DFT results

Hf3ZrO8 (space group P-4m2), +1% uniaxial strain along [100] by GGA-PBE (remark: doubtful: the differences between the cells may be largely numerical noise or rounding) => hole mass (harmonic mean over directions) 1.248 m_e